When monoclinic TiPdSi2 [P2_1/m] is calculated with PET-OMat-S (machine-learned potential), the compression modulus is 138 GPa.